Calculated properties

crystal & symmetry & system & functional & result & experiment \\
\hline
Li$_{3}$BiTe$_{3}$ & R3c, #161 & - & PBEsol & elastic modulus C$_{13}$ 10.75 GPa; elastic modulus C$_{33}$ 29.07 GPa; elastic modulus C$_{44}$ 9.34 GPa & - \\
Ga2SeS & P-6m2 & - & GW (G₀W₀@PBE) & calculated VBM–CBM gap 1.96 eV & - \\
Ba$_{2}$HfPbO$_{6}$ & P4/mmm, #123 & ε_[100] = +4.5%, uniaxial & SevenNet-l3i5 (machine-learned potential) & strain-induced change in total energy 18.51 meV atom⁻¹; axial stress under uniaxial loading (tensile positive) 8.004 GPa & - \\
Sn$_{3}$PbO$_{4}$ & - & freestanding sheet, ΔL/L$_{0}$ = +1.6% along the in-plane direction orthogonal to a shortest lattice vector, other dimensions clamped & PET-MAD-S 1.6 (machine-learned potential) & lowest Γ-point phonon frequency excluding acoustic modes (imaginary reported as negative) 62.64 cm-1 & - \\
TiMo3CN3 & P3m1 & -0.75% biaxial strain in the (11-20) plane & r2SCAN & out-of-plane strain normal to (11$\bar{2}$0) 0.505 % & - \\
Hf$_{2}$Au & I4/mmm, #139 & biaxially strained by +4.5% in the (001) plane & PBE & lattice constant a 3.392 Å; cell parameter along the c axis 11.01 Å; volumetric mass density 14.53 g/cc; average nearest-neighbor distance 2.987 Å; shortest Au–neighbor distance in the first coordination shell 2.987 Å; maximum first-shell Au–neighbour separation r$_{max}$ 3.392 Å & unstrained Hf2Au (C11b, I4/mmm): a = 3.231, c = 11.606 Å \\
Pd3Co3GeSi2 & P-6 & spins ferromagnetic & PBE & net magnetization 0.24 μB/atom & - \\
PTaO$_{4}$ & Cmmm, #65 & - & MACE-MPA-0 (machine-learned potential) & mean atomic volume 10.3 Å^3/atom & - \\
Pb$_{3}$HfNb$_{2}$O$_{9}$ & Cmmm, #65 & - & WC & calculated VBM–CBM gap 0.00 eV & - \\
La$_{2}$TiRuO$_{6}$ & P4/mmm, #123 & under 4 GPa & r2SCAN & relative change in volume ΔV/V$_{0}$ -1.874 % & - \\
cubic barium metatitanate & - & - & MACE-MPA-0 (machine-learned potential) & polycrystalline shear modulus in the Voigt-Reuss-Hill approximation 104.8 GPa; Young's modulus (Voigt–Reuss–Hill average) 261.5 GPa; elastic modulus C$_{11}$ 285.4 GPa; elastic modulus C$_{12}$ 115.9 GPa; elastic modulus C$_{44}$ 120.9 GPa; isotropic Poisson ratio (VRH) 0.247 & Young's modulus = 120 GPa (cubic, ceramic, above Tc), C11 = 214 GPa (cubic), C12 = 140 GPa (cubic), C44 = 119 GPa (cubic); BaTiO3 (P4mm): Poisson's ratio = 0.3 (ceramic, poled, 5.55 g/cm3); BaTiO3 (tetragonal, P4mm): shear modulus = 67 GPa (polycrystal, 293 K) \\
ZrSi$_{5}$N$_{8}$ & Pm, #6 & constrained to the TiSi$_{5}$N$_{8}$ lattice & PBEsol & calculated minimum direct band gap 2.880 eV & - \\